Crystal & Space group & Method & Result \\
\hline
AgTa5 & C2/m & r2SCAN & mass density 15.61 g/cm^3; energy above the convex hull of competing phases 27 meV atom⁻¹; E_coh 7.09 eV per atom; D(EF) 1.05 per eV per atom \\
TaNiPt & I4mm & r2SCAN & mass density 16.48 g/cm^3; energy above the convex hull of competing phases 3 meV atom⁻¹; E_coh 6.68 eV per atom; D(EF) 0.41 per eV per atom \\
GeSi4H2Br & C2/m & r2SCAN+rVV10 & mass density 2.75 g/cm^3; energy above the convex hull of competing phases 57 meV atom⁻¹; E_coh 3.78 eV per atom \\
TaTe & P4/nmm & r2SCAN+rVV10 & mass density 10.78 g/cm^3; energy above the convex hull of competing phases 224 meV atom⁻¹; E_coh 5.56 eV per atom; D(EF) 0.68 per eV per atom \\